Compound, Symmetry, System, Theory, Remark, Result
Cu₅Hg, P3m1, -, PET-OMAD-S (machine-learned potential), -, C44 33.76 GPa; isotropic Poisson ratio (VRH) 0.383; longitudinal wave velocity of the polycrystalline aggregate 4.035 km s⁻¹; shear sound speed (polycrystalline) 1.758 km s⁻¹; Θ_D (elastic) 250.2 K
InGaS₂, P3m1, -, rev-vdW-DF2, -, atomic volume 24.1 Å^3/atom
CoAl, C2/m, +1% biaxial strain in the (010) plane, DFT (PBE), -, largest Co–ligand distance in the first coordination shell 3.062 Å; strain along the (010) plane normal -0.730 %
SbFeO₃, R3c, -, DFT (PBEsol), not the ground state; doubtful, maximum spin magnetic moment on a single atom 3.863 Bohr magnetons
V2MnCoAs2, R3m, -, PBE+U, -, atomic volume 14.2 Å^3/atom
Sn₃Ge₃N₈, Pm, -, DFT-LDA, doubtful, hole effective mass (harmonic mean over directions) 2.777 m0
NiSi, Pmmn, "+2.4% [010] uniaxial strain, lateral dimensions fixed", MACE-MPA-0 (machine-learned potential), doubtful: it relaxed to a cell whose proportions differ from the given one's by over 8%, energy relative to the unstrained structure 4.223 meV/atom; axial stress under uniaxial loading (tensile positive) 4.749 GPa
MgCu2O3, Cmc21, -, DFT (PBEsol), -, density of states N(E) averaged over approximately E_F ± 0.4 eV 0.795 states/eV per atom
Pt₂Ni₂GeSi₃, Pm, "(001)-plane biaxial strain: +1.6%, cell clamped out of plane", DFT (PBEsol), -, density of states N(E) averaged over approximately E_F ± 0.2 eV 0.246 states/eV per atom; energy relative to the unstrained structure 8.629 meV/atom; mean in-plane stress σ_∥ (positive = tensile) 6.070 GPa
ScGaO₃, R3c, +1% equibiaxial strain in (0001), PET-MAD-S 1.6+D3(BJ) (machine-learned potential), -, energy relative to the unstrained structure 2.676 meV/atom; mean in-plane stress σ_∥ (positive = tensile) 4.005 GPa
Ga₃NPAs, P3m1, -, r2SCAN meta-GGA, -, formation enthalpy -0.28 eV per atom
PdNi₃, Cmmm, -2.4% equibiaxial strain in (100), DFT (PBEsol), -, density of states N(E) averaged over approximately E_F ± 0.2 eV 1.603 states/eV per atom; spin polarization near the Fermi level -76.84 %; maximum spin magnetic moment on a single atom 0.714 Bohr magnetons; energy relative to the unstrained structure 16.66 meV/atom; mean in-plane stress σ_∥ (positive = tensile) -9.520 GPa
PbSi4, I-4m2, -, DFT (PBEsol), -, density of states N(E) averaged over approximately E_F ± 0.2 eV 0.090 states/eV per atom
BiRuFe₂O₆, R3, "(0001)-plane biaxial strain: +3%, cell clamped out of plane", DFT (PBEsol), doubtful, shortest Fe nearest-neighbour distance 1.962 Å
AlIn3SbP3, R3m, on the lattice of AlIn3SbAs3, DFT (PBEsol), -, mean nearest-neighbour (NN) spacing 2.561 Å; mean bond length between the P site and its 4 nearest neighbours 2.602 Å
In₄AsSb₃, R3m, -, DFT (PBEsol), doubtful, density of states N(E) averaged over approximately E_F ± 0.2 eV 0.038 states/eV per atom